LDA run on Ag2BrI (P42cm, no. 101) (remark: doubtful: it includes the strain energy of another functional's geometry) finished: E_form = -0.33 eV per atom
r2SCAN run on SnLaRbBr6 (P312, no. 149), (11-20) biaxial strain, ε = +2% (remark: without LO-TO splitting) finished: highest phonon wavenumber at q = 0 (without LO–TO splitting) = 164 cm-1